lead cadmium sulfide Pb4CdS5 in No. 87 by MS-PBEl -> theoretical band gap 1.14 eV
Y6S3Te2Se4 in No. 1 by HSE06+D3(BJ) -> theoretical band gap 2.50 eV
strontium yttrium sulfide SrY2S3 in No. 164, (11-20) slab, 4.0 Å thick by HSE06 -> theoretical band gap 0.00 eV
Ca-Mg-La compound Ca3Mg4La in No. 123, (1 1 0) slab, 5.5 Å thick by HSE06 -> theoretical band gap 0.00 eV